Calculated properties

1. InV2 (I4/mmm, #139): r2SCAN meta-GGA elastic modulus C33 216.3 GPa, elastic modulus C44 111.1 GPa, polycrystalline Poisson's ratio ν (Hill average) 0.241, longitudinal wave velocity of the polycrystalline aggregate 5.924 km/s, transverse elastic wave velocity in the polycrystal 3.458 km/s, Debye temperature from elastic constants 454.5 K
2. Ag2Br4Pb (C2/m, #12): HSE03 computed direct band gap 3.551 eV
3. As5HfLa4(100) (I4, #79), 4.7 Å thick film: HSE06 hybrid DFT computed energy band gap 0.00 eV
4. Ba3O9ScTi2 (P-3m1, #164): DFT (PBEsol) D(E) averaged from about 0.4 eV below to about 0.4 eV above EF 0.554 states/eV per atom, degree of spin polarisation around EF -13.98 %, highest spin moment of any atom 0.083 μB
5. CeIr2Sn2 (P4/nmm), (100) surface, 8.8 Å film: DFT-LDA (remark: doubtful: it includes the strain energy of another functional's geometry) surface energy per unit area 1.10 J m⁻²
6. Pd4Si, (101)-oriented film, thickness ≈ 9 Å, Pt substituted for the outermost Pd: HSEsol vacuum work function 5.18 eV
7. AlC2Ta2Zr (P63/mmc, #194), neutral C vacancy, 48-site supercell: r2SCAN+D3(BJ)-ATM (remark: doubtful: the average over energy may be far from the value at the Fermi level itself, and can even change the other way) D(E) averaged from about 0.4 eV below to about 0.4 eV above EF 0.272 states/eV per atom
8. CoH6LaSr (F-43m, #216), neutral La vacancy, 36-site supercell: r2SCAN-L (remark: doubtful) net spin magnetic moment per cell 4.867 μB
9. Hf3Se7TeZr (P3m1, #156), Cl atom occupying a Se lattice site (site 5 of 7), on 1 of 21 sublattice sites: MS0 (remark: doubtful: it includes the strain energy of another functional's geometry) energy of substitution -0.26 eV
10. PSU (P4/nmm, #129): LDA+SOC D(E) averaged from about 0.2 eV below to about 0.2 eV above EF 1.764 states/eV per atom, highest spin moment of any atom 0.486 μB, magnitude of the largest atomic orbital magnetic moment 0.482 μB; vs experiment: ordered moment 1.6 μB (ZrSiS type, for U)
11. IrPt2B2 (C2/m), (100) surface, 12.1 Å film: SCAN+rVV10 (remark: doubtful: it includes the strain energy of another functional's geometry) surface energy per unit area 2.33 J m⁻²
12. C40 CrSi2, Y atom occupying a Cr lattice site, with 11.1% yttrium: r2SCAN meta-GGA net spin magnetic moment per cell 1.034 μB, highest spin moment of any atom 0.262 μB
13. Al2AsN (Cm, #8): TPSS onset of the high-absorption region (α ≥ 10/μm) 2.665 eV, 589 nm reflectivity 30.29 %, optical constant n at 589 nm 3.446, Im(ñ) at 589 nm 0.092, optical constant n at 193 nm 1.948, Im(ñ) at 193 nm 2.145
14. Ga2In5PSb6 (R3m, #160): r2SCAN meta-GGA enthalpy of formation -0.22 eV per atom
15. Ba4O12Ru3Ta (R-3m, #166), neutral O vacancy (next to 2 Ru), 40-site supercell: r2SCAN meta-GGA average outward displacement of the defect's nearest neighbors -0.036 Å, maximum change in position of a host atom 0.250 Å
16. BaAu2SnSb (I-4m2): r2SCAN+D3(BJ)-ATM average volume per atom 26.5 A^3/atom
17. H3LiMg(11-20) (R-3, #148), 5.0 Å thick film: r2SCAN meta-GGA surface energy per unit area 0.61 J m⁻²
18. Cu7Ni2(10-10) (P-31m, #162), 7.5 Å thick film: DFT-LDA (remark: doubtful: it includes the strain energy of another functional's geometry) surface energy per unit area 2.39 J m⁻²
19. AgAl5Ti4(110) (P4/mmm, #123), 8.0 Å thick film: r2SCAN meta-GGA surface energy per unit area 1.69 J m⁻²
20. CoNi2Si4V2(100) (I4mm, #107), 7.5 Å thick film: DFT (PBEsol) average nearest-neighbour interatomic distance 2.289 Å, separation of the film's two opposite outermost atomic planes 6.107 Å, shortest nearest-neighbor distance 2.123 Å
21. NiPt2Zn(100) (I4/mmm, #139), 9.7 Å thick film: AM05 (remark: doubtful: it includes the strain energy of another functional's geometry) surface energy per unit area 2.33 J m⁻²
22. Sr4GaBi (C2/c), (110) surface, 15.1 Å film: r2SCAN meta-GGA (remark: doubtful: a label or description may not fit the structure that was computed) vacuum work function 2.53 eV
23. MgSc5Pt4 (P4/mmm): DFT (PBEsol) average volume per atom 18.2 A^3/atom
24. La2Ni3Ge (P-6m2), (11-20) surface, 4.1 Å film: DFT (PBEsol) vacuum work function 3.73 eV
25. CaCl4Mn (P2/m, #10): BEEF-vdW highest spin moment of any atom 4.492 μB
26. Se (Pm-3m, #221), Br at a substitutional site, on 1 of 32 sublattice sites: DFT (PBEsol) D(E) averaged from about 0.4 eV below to about 0.4 eV above EF 0.514 states/eV per atom
27. Ca3Pd9B2Sn (P-3m1): DFT (PBEsol) D(E) averaged from about 0.4 eV below to about 0.4 eV above EF 0.324 states/eV per atom
28. Ba3MnO9Sn2 (P-3m1, #164), Bi atom occupying a Sn lattice site, on 1 of 4 sublattice sites: WC (remark: doubtful: it includes the strain energy of another functional's geometry) energy of substitution 2.47 eV
29. Zn2GeTe4 (I-42m), (101) surface, 16.0 Å film: r2SCAN+SOC (remark: doubtful: it includes the strain energy of another functional's geometry) surface energy per unit area 0.26 J m⁻²
30. As4Ca2Cu3Ni (P-4m2, #115), Au atom occupying a Cu lattice site (4-fold site), on 1 of 12 sublattice sites: DFT (PBEsol) D(E) averaged from about 0.4 eV below to about 0.4 eV above EF 0.412 states/eV per atom
31. Cd2Mg2S5Zn(100) (Imm2, #44), 6.0 Å thick film: r2SCAN meta-GGA E_vac − E_CBM 3.60 eV
32. AsCaMn2N (Cmcm, #63): r2SCAN+rVV10 highest spin moment of any atom 3.305 μB